Computed values

HSE06 predicts that AgRhS2 in R-3m, #166 has a lattice constant a of 3.541 Å, a unit-cell parameter c of 21.31 Å, a calculated density of 5.917 g/cm3 and an average distance from each atom to its closest neighbor of 2.363 Å.

LAK predicts that NbNi2 in P6/mmm has a mean density of states in a window of roughly ±0.2 eV centred on EF of 1.332 states/eV per atom and an avg. Fermi velocity vF of 3.302 10⁵ m/s.

Experimentally, Mg2SiO4 (forsterite, Pnma) has a size of the birefringence of 0.035 (at 589 nm). Experimentally, Mg2SiO4 (olivine) has a refractive index of 1.651 (at 589 nm, mean index). AM05 predicts that γ-Mg2SiO4 has a lowest optical-branch frequency at the BZ center (negative for an imaginary mode) of 200.3 cm^-1, an average electronic part of the relative permittivity of 3.039, a direction-averaged n(0) of 1.743 and a ne − no of 0.000.

AM05 predicts that MgFe2O3 in C2/m, #12 (at 4.5 gigapascals) (remark: not the ground state) has a computed bandgap of 0.00 eV.

r2SCAN+rVV10 predicts that WCu4Al3 in I4/mmm has a mean density of states in a window of roughly ±0.2 eV centred on EF of 0.308 states/eV per atom.

r2SCAN gives rhombohedral perovskite LaAlO3 ((0001)-plane biaxial strain: -3%) an E_strain of 29.93 meV/atom and a mean biaxial stress (tension positive) of -15.41 GPa.

MACE-MPA-0 (machine-learned potential) gives BaV2As2O11 in R-3m, #166 a volume of 15.1 Å³/atom.

PBEsol gives ordered Al0.25Ga0.75P0.25As0.25Sb0.5 in Pm, #6 a volume of 24.9 Å³/atom.

r2SCAN+D3(BJ) gives BeMg3O4 in I-42m, #121 an electron effective mass m* of 0.38 m_0.

r2SCAN gives YScV2O8 in I-4 (remark: without LO-TO splitting) a highest phonon wavenumber at q = 0 (without LO–TO splitting) of 842 cm^-1.

r2SCAN predicts that ordered PbSbO2Br0.5Cl0.5 in Amm2, #38 has a longest Cl–X distance (X = first-shell neighbor) of 3.766 Å.

r2SCAN gives ordered Sc0.4In0.4Al0.2N in R-3m, #166 a computed minimum direct band gap of 2.345 eV.

r2SCAN+D3(BJ)-ATM gives PF3 in Ama2 (at 2 GPa) a volume of 14.6 Å³/atom.

PBEsol gives ZrTi2VN4 in R3m, #160 (remark: without LO-TO splitting) a highest phonon wavenumber at q = 0 (without LO–TO splitting) of 593 cm^-1.

HSE06 predicts that La3C2 in P-3m1, #164 has a computed bandgap of 0.00 eV.

PBEsol predicts that Y6Ge3Se2S in C2/m, #12 has a mean density of states in a window of roughly ±0.4 eV centred on EF of 0.291 states/eV per atom, an isotropic shear modulus μ (Hill approximation) of 43.24 GPa, an aggregate Young's modulus Y (VRH) of 108.7 GPa, an ω_max(Γ) of the simulation cell of 226.6 cm^-1, an excess enthalpy over a mechanical mixture of R-3m Y2GeSe and R-3m Y2GeS of 3.954 meV/atom and an isotropic Poisson ratio (VRH) of 0.257.

GFN1-xTB (tight binding) gives In3Al3P5N in P3m1, #156 a volume of 22.3 Å³/atom.

HSE06 gives WPdNi4 in F-43m a lowest optical-branch frequency at the BZ center (negative for an imaginary mode) of 88.75 cm^-1.

r2SCAN gives YScF6 in Fm-3m, #225 (remark: doubtful) a hole effective mass (harmonic mean over directions) of 4.011 m_0.

HSE06 predicts that ordered In0.5Ga0.5F3 in R-3, #148 has a computed minimum direct band gap of 7.069 eV.

MACE-MPA-0 (machine-learned potential) predicts that Sc2ZnSnO6 in R3, #146 has a formation energy from the elements of -2.65 eV atom⁻¹.

r2SCAN gives ordered CsK1.5Na0.5H2F in C2, #5 (biaxially strained by +1.5% in the (001) plane, cell otherwise fixed) a lowest optical-branch frequency at the BZ center (negative for an imaginary mode) of -44.77 cm^-1, an average electronic part of the relative permittivity of 2.452 and a direction-averaged n(0) of 1.566.

r2SCAN gives RbKScF5 in Pmmm, #47 a formation energy from the elements of -3.65 eV atom⁻¹.

MACE-MPA-0 (machine-learned potential) predicts that Y2SeH4 in R-3m, #166 has a lowest optical-branch frequency at the BZ center (negative for an imaginary mode) of 102.6 cm^-1.

PBEsol predicts that YOsGe3 in I4mm, #107 has a lowest optical-branch frequency at the BZ center (negative for an imaginary mode) of 92.32 cm^-1.

When LiNbO3 (R3c) is measured, the band gap is 4.0 eV (trigonal). MN12-SX gives ferroelectric LiNbO3 a computed bandgap of 5.37 eV.

optPBE-vdW gives ordered GaTe0.75Se0.25 in P3m1, #156 (at 6 gigapascals) a volume of 26.2 Å³/atom.

PBEsol predicts that RbNa5H6 in P-62m, #189 has an ω_max(Γ) of the simulation cell of 960.8 cm^-1.

SOGGA gives Cs3NaSe in Pm-3m, #221 an incompressibility of 8 GPa.

PBEsol predicts that Ti3Ir2ZnGaAl2 in Amm2, #38 has a mean density of states in a window of roughly ±0.2 eV centred on EF of 0.758 states/eV per atom, an isotropic shear modulus μ (Hill approximation) of 82.68 GPa, an aggregate Young's modulus Y (VRH) of 213.0 GPa, an isotropic Poisson ratio (VRH) of 0.288, a polycrystalline longitudinal sound velocity of 5.586 km/s and a speed of sound (shear waves, polycrystal) of 3.047 km/s.

PBEsol predicts that ordered Cd0.25Hg0.25Zn0.5Te in P3m1, #156 (remark: doubtful: the gap is so narrow that the bands may be inverted) has an electron effective mass m* of 0.03 m_0.

PET-OMat-S (machine-learned potential) predicts that Ca2CuO3 in Immm, #71 (-1% uniaxial deformation along [100]) has a lowest optical-branch frequency at the BZ center (negative for an imaginary mode) of 155.4 cm^-1.